| crystal | case | functional | remark | Ir 4f7/2 core-level binding energy relative to E_F (calibrated against one experimental peak) [eV] | Ir 4f7/2 chemical shift referenced to the substrate's own Ir 4f7/2 line [eV] |
|---|---|---|---|---|---|
| 0.25 ML O(fcc)/Ir(111)-(2×2) | surface Ir atom (bonded to H and 9 Ir; 1.2 Å below the adsorbate-free surface's top heavy atom) beside reacted B2H6 (split into B2H4 (on Ir and O) and 2 × H (on Ir)), adsorbed at an areal density of 0.98/nm² | RPBE ΔSCF on r²SCAN+rVV10 geometries | its lab check passed, but had no case like this; other products may be lower | 60.42 | -0.39 |